With r2SCAN with half a core hole, we obtain for an O atom (of a hydroxyl; neighbours Ga at 1.83 Å (which has 4 O), Ga at 1.94 Å (4 O); H at 1.006 Å; 1.01 Å from the defect) at interstitial H (charge +1; as a hydroxyl; nearest metals Ga at 2.3 Å, Ga at 2.4 Å, Ga at 2.4 Å, Ga at 2.5 Å and Ga at 2.9 Å) in Ga₂O₃ in the amorphous phase (broadening of 1 eV, energy axis shifted so the ZnO peak matches experiment) (remark: not checked against measurements; a learned potential made the glass) an oxygen K-shell absorption cross-section σ at the spectrum's only peak of 1.70 Mb. With r2SCAN with half a core hole, we obtain for an O atom (of a hydroxyl; neighbours In at 2.20 Å (which has 4 O), In at 2.25 Å (5 O), In at 2.34 Å (6 O); H at 0.972 Å; 0.97 Å from the defect) at interstitial H (charge +1; as a hydroxyl; nearest metals In at 2.5 Å, In at 2.6 Å, In at 2.7 Å, Zn at 2.9 Å and Ga at 3.2 Å) in low-density amorphous InGaZnO₄ (4.75 g/cm³) (broadening of 1 eV, energy axis shifted so the ZnO peak matches experiment) (remark: not checked against measurements; a learned potential made the glass) an absolute height of the 1st of 2 peaks in the oxygen K-edge absorption spectrum of 1.06 Mb and an oxygen K-edge photoabsorption cross section at peak 2 of 2 of 1.17 Mb.